gamma-bismuth stannate, -2% biaxial strain in the (110) plane | HSE06 | calculated bandgap 3.8 eV; vs experiment: unstrained Bi2Sn2O7 (phase not stated): optical gap 2.75 eV (Tauc plot, hydrothermal powder, UV-vis diffuse reflectance)
ZrNiRh2 (space group Pmmm) | PBEsol+DMFT | calculated bandgap 0.0 eV
tetragonal ordered Sr0.5Ca0.5Se2 (space group P4/nbm), on the lattice of SrCaTe4 | r²SCAN | calculated bandgap 1.0 eV
tetragonal Ca-Ag-Ga compound Ca3Ag2Ga (space group P4/mmm), -1% biaxial strain in the (100) plane | HSE06 | calculated bandgap 0.0 eV
Ni3N2 (space group R-3c) | MN15-L | calculated bandgap 0.0 eV
trigonal mercury manganese telluride (HgMnTe2) (space group P3m1) | LDA+SOC (remark: not the ground state) | calculated bandgap 0.0 eV
trigonal vanadium molybdenum nitride (V3MoN2) (space group P3m1) | MS1 | calculated bandgap 0.0 eV
Ba3Pd2Zn2 (space group Immm) | LDA | calculated bandgap 0.0 eV
Au2Cu3NiGa2 (space group Amm2), on the lattice of Au2Cu3NiSn2 | HSE06 | calculated bandgap 0.0 eV
trigonal Ru-Ag-Co compound RuAg3Co2 (space group P3m1), on the lattice of RuNi3Co2 | rSCAN (remark: doubtful) | calculated bandgap 0.0 eV
cubic strontium scandium copper oxide (Sr2ScCuO6) (space group Fm-3m), on the lattice of Sr2ScAuO6 | vdW-DF | calculated bandgap 0.0 eV
Pr2Zr2O5S2 (space group I4/mmm), at 10 GPa | HSE06 | calculated bandgap 2.8 eV